DFT results

According to MACE-MPA-0 (machine-learned potential), ordered Ta0.375Nb0.625 [R32, #155] (remark: without LO-TO splitting) has a highest phonon wavenumber at q = 0 (without LO–TO splitting) of 229 cm^-1.

At the GGA-PBEsol level, L12 TiPd3 ((111) biaxial strain, ε = +1.2%) (remark: without LO-TO splitting) shows a highest phonon wavenumber at q = 0 (without LO–TO splitting) of 216 cm^-1.

At the GGA-PBEsol level, BaPdSn2 [Cmcm, #63] (remark: without LO-TO splitting) shows a highest phonon wavenumber at q = 0 (without LO–TO splitting) of 182 cm^-1.

At the SevenNet-l3i5 (machine-learned potential) level, Ti2FeRuCo2Al2 [P-4m2] (remark: without LO-TO splitting) shows a highest phonon wavenumber at q = 0 (without LO–TO splitting) of 344 cm^-1.

At the r2SCAN+D3(BJ) level, C12H4N4S3 [Pna21] (at 3 GPa) (remark: without LO-TO splitting) shows a highest phonon wavenumber at q = 0 (without LO–TO splitting) of 3246 cm^-1.

According to GGA-PBEsol, NbCu3Al [Cmcm, #63] (remark: without LO-TO splitting) has a highest phonon wavenumber at q = 0 (without LO–TO splitting) of 304 cm^-1.

According to SevenNet-l3i5 (machine-learned potential), InMnAu2 [Fm-3m] (remark: without LO-TO splitting) has a highest phonon wavenumber at q = 0 (without LO–TO splitting) of 115 cm^-1.

At the GGA-PBEsol level, Cu5Zn4Al [P4/mmm, #123] (remark: without LO-TO splitting) shows a highest phonon wavenumber at q = 0 (without LO–TO splitting) of 304 cm^-1.

At the Stillinger-Weber (force field) level, Cd4Zn2S3Te3 [P3m1, #156] (remark: without LO-TO splitting) shows a highest phonon wavenumber at q = 0 (without LO–TO splitting) of 410 cm^-1.

According to GGA-PBEsol, NbTa2W8 [C2/m, #12] (remark: without LO-TO splitting) has a highest phonon wavenumber at q = 0 (without LO–TO splitting) of 254 cm^-1.

According to SevenNet-0 (machine-learned potential), TiCo2PtSi4 [Pm, #6] (remark: without LO-TO splitting) has a highest phonon wavenumber at q = 0 (without LO–TO splitting) of 406 cm^-1.

At the GGA-PBEsol level, SnGe2O6 [P-31m, #162] (remark: without LO-TO splitting) shows a highest phonon wavenumber at q = 0 (without LO–TO splitting) of 718 cm^-1.

According to GGA-PBEsol, Ta2IrAl5 [C2/m] (remark: without LO-TO splitting) has a highest phonon wavenumber at q = 0 (without LO–TO splitting) of 383 cm^-1.

According to SevenNet-l3i5 (machine-learned potential), Ca2ZrSnO6 [Pm, #6] (remark: without LO-TO splitting) has a highest phonon wavenumber at q = 0 (without LO–TO splitting) of 720 cm^-1.

At the SevenNet-0 (machine-learned potential) level, Zr6CBi [R-3] (remark: without LO-TO splitting) shows a highest phonon wavenumber at q = 0 (without LO–TO splitting) of 494 cm^-1.

At the PET-OMat-S (machine-learned potential) level, Mg2Pt2Si3 [C2/m] (remark: without LO-TO splitting) shows a highest phonon wavenumber at q = 0 (without LO–TO splitting) of 371 cm^-1.

At the DFT-LDA level, Cs3Au2I [P4/mmm, #123] (remark: without LO-TO splitting) shows a highest phonon wavenumber at q = 0 (without LO–TO splitting) of 95 cm^-1.

At the GGA-PBEsol level, Ta5WRu4 [P4/mmm, #123] (remark: without LO-TO splitting) shows a highest phonon wavenumber at q = 0 (without LO–TO splitting) of 200 cm^-1.

According to rVV10, C4HClN2S2 [P21/c, #14] (pressurized to 1 GPa) (remark: without LO-TO splitting) has a highest phonon wavenumber at q = 0 (without LO–TO splitting) of 3082 cm^-1.

According to PET-OMat-S (machine-learned potential), RuIrNi3Al5 [P4mm, #99] (remark: without LO-TO splitting) has a highest phonon wavenumber at q = 0 (without LO–TO splitting) of 410 cm^-1.

According to optB88-vdW, a two-dimensional structure of dipotassium monoxide (remark: without LO-TO splitting) has a highest phonon wavenumber at q = 0 (without LO–TO splitting) of 310 cm^-1.

At the PET-OMat-S (machine-learned potential) level, MgSrCaFeO6 [F-43m, #216] (remark: without LO-TO splitting) shows a highest phonon wavenumber at q = 0 (without LO–TO splitting) of 724 cm^-1.

At the PET-OMAD-S (machine-learned potential) level, Sn7STe6 [C2/m, #12] (remark: without LO-TO splitting) shows a highest phonon wavenumber at q = 0 (without LO–TO splitting) of 153 cm^-1.

According to MACE-MPA-0 (machine-learned potential), HfZr2NbSe8 [I4/mmm] (remark: without LO-TO splitting) has a highest phonon wavenumber at q = 0 (without LO–TO splitting) of 168 cm^-1.